gas-phase reaction SeHCl → Se + HCl by ωB97M-V//PBE0-D3(BJ) (remark: not checked against measurements) → heat of reaction at 298 K (ΔH, negative if exothermic) 128.0 kJ mol⁻¹, Gibbs free energy change of the reaction at 298 K and 1 bar 98 kJ mol⁻¹, Gibbs free energy change of the reaction at 500 K and 1 bar 78 kJ mol⁻¹, Gibbs free energy change of the reaction at 700 K and 1 bar 57 kJ mol⁻¹
gas-phase reaction SnMe4 + NH3 → SnMe3(NH2) + CH4 by transition-state theory on CCSD(T)//PBE0-D3(BJ) (remark: not checked against measurements; the barrier from the reactants' complex may be much higher) → log10 k_eff (s⁻¹) per molecule at 100 Pa co-reactant pressure and 200 °C -16.5, log10 k_eff (s⁻¹) per molecule at 100 Pa co-reactant pressure and 300 °C -13.0, log10 k_eff (s⁻¹) per molecule at 100 Pa co-reactant pressure and 400 °C -10.5
one Ni atom on free-standing graphene with a four-atom hole (one C and its three neighbours) whose 6 rim atoms each carry one H, where it lands by r2SCAN+rVV10 → Bader charge of Ni 0.43 e, Hirshfeld magnetic moment of Ni 0.00 Bohr magnetons, total magnetic moment 0 Bohr magnetons, d_min(Ni–C) 1.86 Å
bare Ir(111) slab, N atom (in C4H13NSi2; bonded to H and 2 Si, and to Ir of the surface) of reacted SiMe3(NHSiMe3) (split into C4H13NSi2 (on Ir) and 2 × CH3 (on Ir)), at a coverage of 0.98/nm² by r2SCAN ΔSCF on r2SCAN+rVV10 geometries (remark: its lab check passed, but had no case like this; other products may be lower) → N 1s binding energy (referenced to the Fermi level, calibrated to one measured line) 398.01 eV
Mo(110) surface with a 1/2 ML (2×1) oxygen overlayer in threefold sites, surface O atom (bonded to 3 Mo, and to Ru of the adsorbate; 0.1 Å above the adsorbate-free surface's top heavy atom) beside reacted (benzene)(1,3-cyclohexadiene)ruthenium (split into C6H8Ru (on Mo and O) and C6H6 (with no bond to the surface)), at a coverage of 0.89/nm² by r2SCAN ΔSCF on r2SCAN+rVV10 geometries (remark: its lab check passed, but had no case like this; other products may be lower) → O 1s binding energy (referenced to the Fermi level, calibrated to one measured line) 530.59 eV
Pt (Fm-3m), Ir on Pt's site at the coherent twin boundary on (111) by RPBE on r2SCAN geometries (remark: not checked against measurements) → ΔE_seg (site adjacent to the fault plane, nearest position, negative = segregation favored) 0.007 eV, ΔE_seg (most favorable site near the fault, negative = segregation favored) -0.014 eV
beta-Si3N4, point defect Au_Si, relaxed off-site Au configuration, -3 charge state by HSE06 hybrid DFT → distance r(Au–N) to the nearest N (counting atoms neighbouring Au or its initial position) 2.01 Å, k_stretch(Au–N) for the N closest to Au among those adjacent to it or to its initial site 15.8 eV/Å², 2nd shortest Au–N distance, counting neighbors of Au and of its unrelaxed position 2.05 Å, Au–N bond-stretching force constant k (2nd closest N among the neighbours of Au and of its original site) 13.6 eV/Å², Au–N distance for the 3rd nearest N atom among the neighbors of Au and of its initial site 2.24 Å, stretching constant k(Au–N) for the 3rd nearest N among atoms neighboring Au or its starting site 5.4 eV/Å²
hydrogen-covered Si(001)-(2×1) surface, apart from the reaction site, with one tin atom directly underneath that site, reaction SiHCl3(g) → SiHCl2* + Cl* (dissociative adsorption) at the two atoms of one dimer (bare Si and bare Si), A = 2.36 nm² per surface cell by r2SCAN+rVV10 → bond distance of the new Si-Si bond in the product state 2.33 Å, Cl-Si bond length of the newly formed bond in the product 2.08 Å
Si4O5N2/Si(001) interface, added F atom (bonded to 1 Si at 1.58 Å; 2.9 Å into the amorphous Si4O5N2 from the interface) at a Si dangling bond (backed by two N and one O) with added F (charge 0; 2.4 Å into the amorphous Si4O5N2 from the interface) in a stack by HSE06 ΔSCF (remark: atoms' shifts narrowly missed their lab check; one small model of the interface) → binding energy of the fluorine 1s core level with respect to the top of the silicon valence band, calibrated on one measured line 685.93 eV
hydroxylated bixbyite In2O3(111) with 3.4 bridging OH/nm², reaction O-H* + In(acac)3 → O-In(acac)2* + Hacac (first ligand exchange), A = 1.78 nm² per surface cell by r2SCAN+rVV10 (remark: this method missed its lab check on barriers; crowded by its periodic images) → transition-state energy relative to the adsorbed state 0.62 eV, ΔE‡ measured from the infinitely separated reactants -1.41 eV, reverse barrier from the adsorbed products 0.25 eV
TiAl3 (I4/mmm, tetragonal), interstitial O (O_i) diffusion by r2SCAN+rVV10 on rescaled r2SCAN geometries (remark: not checked against measurements) → migration energy for three-dimensional diffusion excluding zero-point energy 0.47 eV, migration energy E_m for three-dimensional diffusion including r2SCAN ZPE 0.46 eV
amorphous Ga2O3, O atom (neighbours Ga at 1.83 Å (which has 4 O), Ga at 2.05 Å (6 O), Ga at 2.08 Å (4 O), Ga at 2.14 Å (5 O); 2.99 Å from the defect) at an O vacancy (charge +1; the missing O was bonded to 3 Ga; nearest metals Ga at 1.9 Å, Ga at 2.3 Å, Ga at 2.9 Å, Ga at 3.2 Å and Ga at 3.5 Å) by LAK on r2SCAN geometries (remark: not checked against measurements; a learned potential made the glass; this form is never the stable one in HSE06) → ¹⁷O Fermi contact term -62.1 MHz, smallest-magnitude principal value of the ¹⁷O hyperfine tensor -52.9 MHz, intermediate-magnitude principal component of the oxygen-17 hyperfine interaction -53.2 MHz, ¹⁷O HFC tensor principal value of greatest magnitude -80.1 MHz
4H-SiC(0001), with one H on each top Si atom, after replacing 12.2 H per nm² by F, reaction H(surface) + HF(g) → F(surface) + H2(g), 0.98 nm² cell by rev-vdW-DF2//r2SCAN+rVV10 (remark: r2SCAN+rVV10 missed its lab check on metals; a rebuilt layer, which a real surface needn't reach; on the hexagonally stacked one of this polytype's two terraces) → mean reaction energy between zero coverage and this coverage -1.24 eV, mean reaction energy between 9.2 nm⁻² and this coverage -1.17 eV
the reaction SiClF2* → SiClF* + F* on Si-terminated Mo3Si(110) by r2SCAN+rVV10//rev-vdW-DF2 (remark: not checked against measurements) → reaction energy relative to isolated adsorbed species, without coadsorbate interactions 0.46 eV
clean Ru(0001) vs. amorphous HfO2 with 6.7 OH/nm², initial uptake of HfCl4 after the inhibitor diethyl disulfide (100 Pa; a full layer wherever it stays), p_precursor = 10 Pa by transition-state theory on rev-vdW-DF2//r2SCAN+rVV10 (no better than guessing on published processes) (remark: this method missed its lab check on sticking probabilities; first steps on ideal surfaces, not a film's selectivity; one patch of a glass that a learned potential made; this approach missed its lab check on selectivity; uptake on HfO2 may be too high; uptake on Ru(0001) is rough) → log10 of the uptake rate ratio of Ru(0001) to HfO2 at 150 °C -8.9
the gas-phase dissociative ionization e⁻ + Si2HCl5 → SiCl3⁺ + SiHCl2 + 2 e⁻, parent molecule: pentachlorodisilane by B2GP-PLYP-D3(BJ)//ωB97X-D3(BJ) (remark: not checked against measurements) → E_th (thermochemical, 0 K) 11.10 eV
transition state 1 in the aqueous-phase Sc–O scission of the Sc2O3 model cluster Sc(OH)F(H2O)-OSc(OH)2(H2O) by HCl, 3 further explicit waters, etchant at 1 mol/L, its parts already together, a path on which the metal first binds the new group; at this point: Sc-Cl forms by ωB97M-V/SMD//B3LYP-D4 (remark: the vibrations don't confirm a saddle) → Sc–O(leaving group) Wiberg bond index 0.48, charge of the central Sc in Knizia's intrinsic atomic orbital scheme 1.43 e, IAO charge q(O) of the leaving atom -0.82 e, Wiberg bond index of the forming Sc–Cl bond 0.11
gas-phase dissociation Cu(acac)(OH2) → Cu(acac) + H2O, acac: acetylacetonato by PBE0-D3(BJ)//ωB97X-D3(BJ) (remark: not checked against measurements) → BDE(0 K) 0.67 eV
antipolar orthorhombic (Pbca) HfO2 with Si on 3.12% of the cation sites and uncompensated vacancies on 1.56% of the O sites, stress-free, one quasi-random Hf31SiO63 cell by r2SCAN+rVV10 → average Bader charge per Si atom 1.85 e, average Bader charge per Hf atom 2.73 e, average Bader charge per O atom -1.37 e
bare Si(100) in the p(2×2) buckled-dimer reconstruction, O atom (in CHO2; bonded to C, and to Si of the surface) of reacted HCOOH (split into CHO2 (on Si) and H (on Si)), at a coverage of 0.85/nm² by PBEsol ΔSCF on r2SCAN+rVV10 geometries (remark: other products may be lower) → E_B(O 1s) (adsorbate-free surface E_vac = 0, calibrated to one experimental line) 537.70 eV
W(110) (clean surface), reaction MoCl5 → MoCl4* + Cl* at a full inhibitor layer of 1-hexyne (bound by BuCCH → C6H9* + ½ H2; 5.4 per nm²), A = 1.48 nm² per cell by r2SCAN+rVV10 (remark: not checked against measurements; an unconfirmed saddle; the adsorbed precursor is ionized, so this holds only at about one per cell; the top may be a constrained point on the way into the layer) → ΔE‡ (from the adsorbed state) 1.59 eV
the gas-phase reaction Ni(CO)3(NCMe) → Ni(CO)3 + MeCN, NCMe: acetonitrile by a collision-limit estimate on ωB97M(2)//PBE0-D3(BJ) (remark: not checked against measurements) → upper limit of log10 k∞ (k∞ in s⁻¹) at 200 °C 5.3, upper limit of log10 k∞ (k∞ in s⁻¹) at 300 °C 7.4, upper limit of log10 k∞ (k∞ in s⁻¹) at 400 °C 8.9
AlN(0001) surface with 3/4 of the topmost Al atoms terminated by NH2 and the remaining 1/4 by NH3, O atom (in C2H3O2, which has no bond to the surface; bonded to C; accepting 2 H bonds from N; one of 2 alike) of reacted acetic acid (split into C2H3O2 (with no bond to the surface) and H (on N)), at a coverage of 1.00/nm² by HSE06 ΔSCF on r2SCAN+rVV10 geometries (remark: not checked against measurements; the slab has an unscreened polarization field; other products may be lower) → chemical shift ΔE_b of the oxygen 1s binding energy relative to oxygen bonded to carbon in AcOH vapour -3.70 eV
amorphous InGaZnO_x (In/Ga/Zn molar ratio 5/1/6), O atom (of a hydroxyl; neighbours Zn at 2.03 Å (which has 4 O), In at 2.16 Å (5 O); H at 1.018 Å; 1.02 Å from the defect) at interstitial H (charge -1; as a hydroxyl; nearest metals Zn at 2.3 Å, In at 2.6 Å, In at 2.8 Å, Zn at 2.9 Å and In at 2.9 Å) by HSE06 ΔSCF on r2SCAN geometries (remark: a learned potential made the glass; it may ionize in a larger cell; metals trap two of the electrons, and in HSE06 such forms are almost never as stable as charge +1; without the cell's charged background, about 0.2 eV higher per unit of positive charge) → O 1s core-level shift (CLS) from the mean O binding energy in the pristine film 0.82 eV